Computed values

Within DFT-HSE06, Ge₂Sn₄SiC in Amm2, #38 (remark: without LO-TO splitting) is found to have a highest Γ-point phonon frequency of 516 cm⁻¹.
Within DFT-PBEsol, Heusler MnCo₂Ge (pressure: 10 GPa) is found to have a volume of 10.8 Å^3/atom.
Within TPSS, Hf₈CN in Fm3̄m, #225 is found to have a computed band-gap energy of 0.00 eV.
CuAgGa₂S₂Se₂ in P1, #1 was studied in PBEsol0, where its computed minimum direct band gap equals 2.243 eV.